Calculated properties

Cl at the (21-31) twin boundary in hcp Ru, most stable site, one solute atom per 0.93 nm² by r²SCAN → nearest Ru neighbor distance of the Cl solute 2.35 angstrom, Bader charge of the Cl solute -0.50 e, Voronoi cell volume of the Cl solute 16.6 Å3
beta-Si$_3$N$_4$, substitutional Tc impurity at the Si site, charge 0, spin 1/2, about Cs symmetry, nucleus: N with 2 Si at 1.70 to 1.71 Å and 1 Tc at 1.90 Å, 1.9 Å from the atom with the most spin, mean of 2 alike by HSE06 → ¹⁴N principal hyperfine coupling constant (smallest in magnitude) -4.51 MHz, ¹⁴N A-tensor eigenvalue of intermediate magnitude -4.66 MHz, principal ¹⁴N hyperfine coupling constant of largest magnitude 10.9 MHz, part of the ¹⁴N hyperfine constant a$_{iso}$ due to core-electron spin polarization -4.30 MHz
rutile GeO$_2$ (P4$_2$/mnm, no. 136), substitutional Hg impurity at the Ge site, net spin 1 μB at charge -1 and 0 μB at charge -2 by HISS (remark: such values missed their lab check) → FWHM at 0 K of the luminescence from electron capture by a centre of charge -1 0.69 eV, emission FWHM at 0 K for hole capture in charge state -2 0.62 eV
Si-I, complex formed by a Ga substitutional and a S substitutional, net spin 0 μB at charge +1 and 1 μB at charge 0 by DD-r2SCAN → configuration-coordinate difference ΔQ between the q = +1 and q = 0 equilibrium geometries 0.94 amu^½ Å, largest single-atom relaxation between charge states +1 and 0 0.07 angstrom
pristine bixbyite In$_2$O$_3$(111), etch step F2(g) → F (on 1 In and 1 O) + F (on 2 In), with the surface's In-O parted (F2 breaking its F-F bond), 1.78 nm² cell by r2SCAN+rVV10 (remark: not checked against measurements; no saddle was found; the barrier from the intact adsorbed state is unknown) → ΔE‡ relative to the initial state of the path 0.00 eV
the aqueous conversion of [TeF3(OH)] (seesaw, singlet) to [TeF3(OH)(H2O)] (square pyramidal, singlet), balanced by liquid water by ωB97M-V/SMD//B3LYP-D4 with no outer waters (remark: not checked against measurements) → standard free energy change ΔG° at 25 °C 4.7 kJ/mol
bare TiN(100), Cl atom (bonded to Ti of the surface) of the adsorbed product of the step ZrCl4 → ZrCl3* + Cl*, coverage 0.86 per nm² by r2SCAN+rVV10 (remark: the product may have lower forms) → r(Cl_ads–Ti_surf) 2.35 angstrom, vertical position with respect to the top non-H surface atom prior to adsorption 2.4 angstrom
Ir(acac)3(ad) → Ir(CH$_3$C(O)CHC(CH$_2$)O)(acac)2(ad) + H(ad) at the iridium (100) surface, acac: acetylacetonate by RPBE//rev-vdW-DF2 → apparent activation energy relative to the gas-phase reactant 1.15 eV
clean AlN(10-10) surface, ordered monolayer of the alcohol C12H26O (R-OH → RO* + H*, R = dodecyl, H* on a surface anion), 3.24 molecules per nm², 1 per cell by r2SCAN+rVV10 on rev-vdW-DF2 geometries (remark: this kind of calculation missed its lab check; such changes were mostly too negative) → work function shift ΔΦ on coating (vacuum-level step, excluding band bending) 0.03 eV
transition state of the gas-phase ligand metathesis of BBr$_3$ with Al(CH$_3$)$_2$Cl yielding BBr$_2$Cl and Al(CH$_3$)$_2$Br, singlet path, step 1 of 2 by ωB97X-D3(BJ) → imaginary-mode wavenumber (magnitude) 131 cm-1, Hirshfeld charge of the first reactant fragment 0.12 e
MoSi$_2$ (I4/mmm, no. 139), free-standing (101) nanofilm (thickness 0.59 nm), 6 atomic layers, both faces Si-terminated and cut 0.99 Å above the next Mo layer, with 7.4 N atoms/nm² adsorbed in an ordered layer on the top face, 300 K, current along [010] by r²SCAN (remark: not checked against measurements; partly reconstructed from the ideal cut; magnetic here, unlike the bulk, perhaps spuriously; functionals differ widely on its moments) → ballistic conductance per width G/W at -0.2 eV relative to the Fermi level 5.09 G₀/nm, ballistic conductance per width G/W at -0.1 eV relative to the Fermi level 4.53 G₀/nm, ballistic conductance per width G/W at +0.1 eV relative to the Fermi level 4.55 G₀/nm, ballistic conductance per width G/W at +0.2 eV relative to the Fermi level 4.51 G₀/nm
bare Rh(111), C atom (in a molecule with no bond to the surface; bonded to H, N and 2 C; one of 2 alike) of intact adsorbed SiH3(NiPr2), coverage 1.01 per nm² by RPBE ΔSCF on r2SCAN+rVV10 geometries (remark: its lab check passed, but had no case like this; at best metastable, as a reacted form is lower) → C 1s BE (vs. E$_F$, one-point calibration to experiment) 285.04 eV
bond-breaking step HCOOH* → HCO* + OH* on Mo(110) with a pre-adsorbed (Cp) layer of 2.3 nm⁻², 1.75 nm² cell by r2SCAN+rVV10//rev-vdW-DF2 (remark: the same calculation in rev-vdW-DF2 missed its lab check on clean surfaces' barriers; the clean surface's cell may differ in width) → change in transition-state energy from the clean surface, with both energies relative to the gas -0.05 eV
O vacancy near the interface of SiO$_2$ on the polar faces of GaN, 6.1 Å into the amorphous SiO2 from interface 1, the Ga face, (0001), of GaN against SiO2, total charge +1, reaction: Si-H-Si → Si-Si + H on a nearby anion by HISS + transition-state theory with a kT/h prefactor (remark: one path at one site in one model; more than one step, with one saddle converged; not checked against measurements) → log10(k$_{forward}$ [s⁻¹]), ZPE included, at 125 °C -14.8, log10(k$_{forward}$ [s⁻¹]), ZPE included, at 400 °C -3.2
RuTi (Pm-3m, no. 221), vacancy-mediated Mg diffusion, on Ti's site, paired with a vacancy of Ti by optB86b-vdW on r2SCAN geometries (remark: the same calculation in r2SCAN missed its lab check; may not be converged with the cell's size; an upper bound) → Q at fixed vacancy concentration 2.92 eV
amorphous In-Zn oxide (In:Zn = 1:2), O atom (neighbours Zn at 1.93 Å (which has 4 O), In at 2.05 Å (5 O), In at 2.13 Å (6 O); 3.23 Å from the defect) at an O vacancy (charge +2; the missing O was bonded to 3 Zn; nearest metals Zn at 2.1 Å, Zn at 2.2 Å, Zn at 2.8 Å, Zn at 2.8 Å and Zn at 3.2 Å) by r²SCAN (remark: such values missed their lab check; a learned potential made the glass) → ¹⁷O quadrupole coupling constant (C_Q) 3.20 MHz, asymmetry η$_Q$ of the quadrupole coupling tensor 0.54
amorphous indium gallium zinc oxide with an atomic ratio of In:Ga:Zn = 1:3:2, O atom (bonded to 2 In and 1 Ga at 1.84 to 2.25 Å), defect-free, quenched sample 8 by r2SCAN with semicore states (remark: such values missed their lab check; a learned potential made the glass) → ¹⁷O quadrupole coupling constant (C_Q) 5.17 MHz
4H-SiC, complex formed by a substitutional F impurity at the C site and a substitutional vanadium impurity at the Si site, in its lowest form at each charge by DD-r2SCAN (remark: not checked against measurements) → lowest principal elastic dipole moment at charge 0 (positive sign: defect expands the lattice) -1.3 eV, intermediate principal elastic dipole component, charge 0 (sign convention: positive = expansive) 12.0 eV, maximum eigenvalue of the elastic dipole tensor P$_{ij}$ for q = 0 (positive = expansive) 30.2 eV
aqueous cleavage of the Si-Si bond of Si(OH)3-SiH2CH3 (a cluster model of carbon-doped silicon) by HF, 3 further explicit waters, etchant at 1 mol/L, an alternative to the lowest path found, associative path by r2SCAN-D4/SMD//B3LYP-D4 (remark: this method missed its lab check) → Gibbs energy of activation at 25 °C taken as the largest increase from the reactants or any preceding minimum 112.4 kJ/mol
Ta (Im-3m, no. 229), random distribution of Ru on the Ta sublattice, 12.0 per 100 lattice sites by PBEsol → typical nearest-neighbour Ru–Ru separation 3.03 angstrom, typical distance d(Ru–Ta) to the closest Ta atom 2.71 angstrom, typical nearest-neighbour Ta–Ta separation 2.78 angstrom
amorphous indium gallium zinc oxide with an atomic ratio of In:Ga:Zn = 5:1:6, O atom (bonded to 4 Zn at 1.95 to 2.07 Å), defect-free, quenched sample 5 by LAK on r2SCAN geometries (remark: such values missed their lab check; a learned potential made the glass) → ¹⁷O quadrupole coupling constant (C_Q) 1.97 MHz
tetragonal SrTiO3 (I4/mcm), Pd on Ti's site, charge -2, spin 1, about Ci symmetry, nucleus: Ti with 6 O at 1.80 to 2.02 Å, 3.9 Å from the atom with the most spin, mean of 4 alike by PBEsol on HSE06 geometries (remark: hardly checked against measurements for such a metal; much of the isotropic part may be the PAW potential's error; some of the distortion may be the host's own; the orbital term is left out, and may be large) → ⁴⁷Ti isotropic hyperfine coupling constant -4.06 MHz
AlAs (F-43m, no. 216), As_Al substitutional defect at a 30° Shockley partial with Al core, Burgers vector 1/6⟨112⟩, line along ⟨110⟩, glide plane (111), core structure: glide set, with its core atoms paired along the line, one defect per 16.1 Å of line by r²SCAN (remark: not checked against measurements; includes the potential of a charged line, which depends on the cell) → ε(+2/+1) − E$_{VBM}$,bulk at the core 0.89 eV, ε(+1/0) − E$_{VBM}$,bulk at the core 1.30 eV
clean GaAs(110), surface As atom (bonded to 3 Ga, and to C of the adsorbate; 0.4 Å below the adsorbate-free surface's top heavy atom) beside intact adsorbed hexafluoroacetylacetone (enol), coverage 0.74 per nm² by r2SCAN ΔSCF on r2SCAN+rVV10 geometries (remark: its lab check passed, but had no case like this; its calibration, in a metal, may not carry over) → As 3d5/2 binding energy (referenced to the vacuum level of the adsorbate-free surface, calibrated to one measured line) 46.25 eV